Computed values

1. aluminum nitride (AlN), Ca substitutional on Al adjacent to a Ca substitutional on Al (CaAl–CaAl), in its lowest form at each charge: HSE06 (remark: not checked against measurements) lowest principal value of the force dipole tensor at defect charge q = 0 (positive when it dilates the crystal) 24.4 eV, second-largest principal component of the elastic dipole tensor for charge state 0 (positive if the defect expands the lattice) 35.4 eV, P1 in the 0 charge state (elastic dipole principal values ordered P1 ≥ P2 ≥ P3, positive for dilatation of the crystal) 36.9 eV